Q: What does hybrid DFT (HSE06) give for ScCuOSe in P4/nmm?
A: The calculated bandgap energy is 2.3 eV.

Task: estimate the MS2 result for HfMoSi in P-62m.
Answer: formation energy -0.6 eV/atom

Q: What does rVV10 give for In2Ga2As3Sb in Cmm2 (remark: doubtful: it includes the strain energy of another functional's geometry)?
A: The formation energy is -0.2 eV/atom.

Q: What does DFT (r2SCAN) give for CdSiN2 in I-42d (under an applied pressure of 10 GPa) (remark: without LO-TO splitting)?
A: The highest phonon wavenumber at q = 0 (without LO–TO splitting) is 969 cm-1.

Q: What does DFT (r2SCAN) give for TaNbW2C2 in Pm?
A: The ρ(300 K) is 14 micro-ohm cm.

Task: estimate the DFT (r2SCAN) result for Mn2FeSi in F-43m (remark: not the ground state).
Answer: minimum optical phonon frequency ω_min at the Γ point (imaginary modes negative) 193.2 cm-1

Q: What does DFT-PBEsol give for Ta3MoSi2 in Fmm2?
A: The calculated bandgap energy is 0.0 eV.

Q: What does r2SCAN+SOC give for LaZnSn2Si in I4mm (on the lattice of LaZnAl2Si)?
A: The density of states within about 0.2 eV of the Fermi energy is 0.406 states/eV per atom.

Task: estimate the hybrid DFT (HSE06) result for LiNaSO4 in I-4.
Answer: calculated Eg^dir 7.611 eV

Q: What does hybrid DFT (HSE06) give for Mo6CoCu in Pm-3?
A: The calculated bandgap energy is 0.0 eV.

Task: estimate the optB86b-vdW result for NbIrCo in P63/mmc (at 12 GPa).
Answer: average volume per atom 13 A^3/atom

Q: What does DFT-PBEsol give for HfNb2VC4 in P4/mmm?
A: The stiffness matrix element C33 is 653.8 GPa, the stiffness matrix element C44 is 178.5 GPa, the Poisson's ratio (Voigt–Reuss–Hill average) is 0.212, the polycrystalline longitudinal sound velocity is 8.065 km s⁻¹, the polycrystalline transverse sound velocity is 4.873 km s⁻¹ and the Debye temperature from elastic constants is 725.3 K.

Task: estimate the MS2 result for Ti3MoIr2 in Cmmm (remark: doubtful: it includes the strain energy of another functional's geometry).
Answer: formation energy -0.8 eV/atom

In the lab, Ba2SiO4 (Pnma) shows a refractive index of 1.83 (at 589 nm, greatest principal value).
Task: estimate the HSE06+BSE result for Ba2SiO4 in Fddd.
Answer: binding energy Eb of the lowest-energy direct exciton 0.762 eV and real part of the complex refractive index at 589 nm with excitonic effects 1.826

Q: What does MS-PBEl give for NbO2 in Pa-3?
A: The density of states within about 0.4 eV of the Fermi energy is 0.779 states/eV per atom.

Task: estimate the DFT (r2SCAN) result for two-layer pseudowollastonite (CaSiO3) in C2/c (+1% biaxial strain in the (001) plane) (remark: without LO-TO splitting).
Answer: highest phonon wavenumber at q = 0 (without LO–TO splitting) 1169 cm-1

Task: estimate the PET-OMat-S (machine-learned potential) result for L12 Ni3Ge (+0.8% [111] uniaxial strain) (remark: without LO-TO splitting).
Answer: highest phonon wavenumber at q = 0 (without LO–TO splitting) 287 cm-1

Task: estimate the PET-OMat-S+D3(BJ) (machine-learned potential) result for MgCd2Cl6 in C2/m (remark: without LO-TO splitting).
Answer: highest phonon wavenumber at q = 0 (without LO–TO splitting) 296 cm-1

Task: estimate the DFT-PBEsol result for Ba6SeTe3S2 in C2.
Answer: ρ 5.017 g/cm³, average nearest-neighbor distance 3.251 Å, lattice parameter a 8.191 Å, unit-cell parameter b 14.19 Å, c lattice constant 8.185 Å and angle β between the conventional lattice vectors a and c 110.0 degrees

Task: estimate the SevenNet-0 (machine-learned potential) result for CdZn2In2O6 in R3m ((11-20) in-plane biaxial strain of -1.5%).
Answer: minimum optical phonon frequency ω_min at the Γ point (imaginary modes negative) 41.23 cm-1

Q: What does PET-OMat-S (machine-learned potential) give for WRu3Al2 in P4/mmm (+2% biaxial strain parallel to (100), zero out-of-plane strain)?
A: The direction-averaged in-plane stress σip (positive for tension) is 9.050 GPa.

In experiments on AuCu3 (Pm-3m), the band gap is 0 eV (a metal, no gap).
Task: estimate the HISS result for L12 AuCu3.
Answer: calculated bandgap energy 0.0 eV

Q: What does DFT-PBEsol give for Au2CuAg2Sn in R3m?
A: The formation energy is 0.1 eV/atom.

Task: estimate the DFT-PBEsol result for Y2AsTe in R-3m.
Answer: bulk elastic modulus 74 GPa